1. Si(111), with one H on each top Si atom, then modified (H replaced by Br: 0.9 per nm²), recoil ejection of SiBr from the surface, kick along the outward normal to the group SiBr as a whole, which has 3 Si-Si bonds to the surface and whose Si lies 2.26 Å below the highest atom, 1.15 nm² cell at 0 K: DFT (r2SCAN) (remark: Bader's method divides the host's own bonds unreliably) pre-kick Bader charge of the kicked Si 0.43 e, mean partial charge from Bader analysis on the silicon attached to it before momentum transfer 0.03 e